| Formula | Symmetry | Case | Theory | Remark | Result |
|---|---|---|---|---|---|
| monoclinic scandium aluminum nitride (Sc5AlN6) | C2/m | - | PET-OMAD-S+D3(BJ) (machine-learned potential) | - | volume 10.5 Å³ per atom |
| orthorhombic ordered PtGe0.25Si0.75 | Pmc2_1 | neutral N interstitial, periodic cell with 32 atoms | DFT (PBEsol) | - | density of states within about 0.4 eV of the Fermi level 0.239 states/eV per atom |
| trigonal B3PAsSb | P3m1 | - | revPBE+D3(BJ) | doubtful: it includes the strain energy of another functional's geometry | formation energy 0.07 eV per atom |
| trigonal calcium aluminum arsenide (CaAlAs) | P3m1 | (11-20) face, thickness t = 4.0 Å | DFT (PBEsol) | - | surface energy 0.78 J/m² |
| NbSiC2 | P3m1 | Ta substituting for Nb (site 2 of 2), 1 in 8 | PET-OMat-S (machine-learned potential) | - | substitution energy -0.26 eV |
| rhombohedral ordered Ga0.8Al0.2P | R3m | - | DFT-LDA | - | formation energy -0.45 eV per atom |
| FeB-type TiSi | - | (010) face, thickness t = 3.6 Å | DFT (PBEsol) | doubtful: it includes the strain energy of another functional's geometry | surface energy 2.20 J/m² |
| Ta7Nb | Im-3m | neutral Ta-on-Nb antisite, 32-atom cell, Ta-rich | DFT (PBE) | - | formation energy 0.03 eV |
| rhombohedral indium aluminum selenide (InAlSe3) | R32 | (10-10) face, thickness t = 3.9 Å | DFT (PBE) | - | electron affinity 4.54 eV |
| MgZn3O4 | R3m | (11-20) surface, 8.1 Å film | HSEsol | - | ionization energy 6.95 eV |
| rhombohedral lead zinc sulfide (PbZnS2) | R3m | (11-20) face, thickness t = 5.8 Å | DFT (PBEsol) | - | surface energy 0.36 J/m² |
| orthorhombic titanium molybdenum nitride (TiMo3N2) | Imm2 | - | PET-MAD-S 1.6 (machine-learned potential) | - | formation energy -0.66 eV per atom |
| trigonal Ga3PAsSb | P3m1 | - | DFT (PBEsol) | - | lattice constant a 4.057 Å; lattice constant c 9.966 Å; density 5.105 g/cm³; mean distance to the nearest neighbour 2.434 Å; shortest distance between two atoms 2.363 Å |
| monoclinic Zr-Al compound ZrAl3 | C2/m | Zr-site Ta, 1 in every 8 substituted | AM05 | doubtful: it includes the strain energy of another functional's geometry | substitution energy 1.11 eV |
| cubic In-Co compound InCo | Pm-3m | (110) face, thickness t = 8.7 Å | DFT (PBEsol) | - | work function 4.63 eV |
| orthorhombic In3Al3P2As4 | C222 | - | HSEsol | - | calculated band gap 1.48 eV |